DFT (PBEsol) gives the Ru_3 cluster on Mo(110) with a 1/2 ML (2×1) O overlayer in threefold hollows (putative global minimum, including any reaction with the surface) (remark: the same calculation in r2SCAN+rVV10 missed its lab check; may include a change of the surface itself; it reacts with the surface, and a lower structure may well be missing) a −E_form per atom of the adsorbed cluster, relative to isolated adatoms (positive = stable) of 0.31 eV.